DFT results

Q: What does r2SCAN+rVV10 give for Pt2CuAl in P4/mmm (uniaxial strain ε = +3.6% along [001]) (remark: doubtful)?
A: The avg. Fermi velocity vF is 5.756 10⁵ m/s.

Q: What does PET-OMat-S (machine-learned potential) give for InNbO4 in Cmmm (+3.6% biaxial strain in the (010) plane, other dimensions held)?
A: The E_strain is 50.78 meV/atom and the average in-plane normal stress (+ tensile, − compressive) is 16.00 GPa.